1. Ag2MgSnS4 [No. 111], strontium on the silver site, in the growth that favours it most: r2SCAN with HSE06 band edges (remark: further charges may be stable) formation energy with Fermi level at valence band top (charge +1) 0.25 eV
2. LiMg4Os2H13 [P63/mmc], Os vacancy, in equilibrium with the phases into which the crystal would decompose: r2SCAN with HSE06 band edges (remark: further charges may be stable) formation energy with Fermi level at valence band top (charge +2) -1.11 eV, formation energy with Fermi level at valence band top (charge +1) 2.29 eV, formation energy with Fermi level at valence band top (charge 0) 3.85 eV, formation energy with Fermi level at valence band top (charge -2) 10.56 eV
3. Bi4In2S9 [No. 165], interstitial hydrogen, in the growth that favours it most: r2SCAN+rVV10 with HSE06 band edges formation energy with Fermi level at valence band top (charge +1) 0.19 eV, formation energy with Fermi level at valence band top (charge -1) 2.25 eV
4. Te2SO7 [Pmn21], Sb on Te's site, in the growth that favours it most: r2SCAN+rVV10 with HSE06 band edges (remark: The perfect crystal gains by a distortion that a defect or a carrier set off in another calculation, so it is probably unstable at 0 K, and these numbers are for the undistorted form) formation energy with Fermi level at valence band top (charge +1) -1.24 eV, formation energy with Fermi level at valence band top (charge -1) 2.28 eV